{"formula": "amorphous SiO₂ with 4.1 OH/nm²", "case": "band of the bend of OH bonded to Si (mixed with the motion of the slab's own bonds; the higher in wavenumber of 2 such; one mode per cell) at the reacting site before the step O-H* + SiMe3Cl → O-SiMe2Cl* + CH4, 1.5 nm² cell", "xc": "rev-vdW-DF2", "remark": "not checked against measurements; one small patch, and a learned potential made the glass; less sure, as it couples to atoms that were held", "infrared intensity (per cell, field normal to the surface) [km/mol]": 87}